Computed values

| Compound | Symmetry | System | Method | Total spin moment per cell [Bohr magnetons] | Largest single-site spin moment (m_max) [Bohr magnetons] |
|---|---|---|---|---|---|
| Rb3KAu2Sb2 | Pm, monoclinic | point defect V_Rb^0 (site 3 of 3), supercell of 32 atoms | DD-r2SCANH | 1 | 0.197 |